Computed values

InGaZnO4 in the amorphous state, O atom (bonded to 1 In and 2 Ga; 2.50 Å from the defect) at interstitial H (charge +1; as a hydroxyl; nearest metals Zn at 2.2 Å, In at 2.5 Å, In at 2.6 Å, Ga at 2.6 Å and In at 2.7 Å) | r2SCAN (remark: such values missed their lab check; a learned potential made the glass) | C_Q (e²qQ/h) of ¹⁷O: 4.91 MHz | quadrupolar asymmetry parameter η_Q: 0.25
amorphous SiO2 surface with an OH density of 4.1 nm⁻², inhibitor layer of pyrrole (bound by pyrrole + OH* → C4H4N* + H2O), simulation cell cross-section 1.45 nm² | optB88-vdW//r2SCAN+rVV10 (remark: r2SCAN+rVV10 missed its lab check on layers' densities and losses; one patch of a glass that a learned potential made; the full layer is unfavourable at 200 °C and 100 Pa; the slab has a lower form; this layer may not form) | θ_sat, until sites run out or further molecules gain over 0.6 eV less than the first: 2.8 molecules per nm²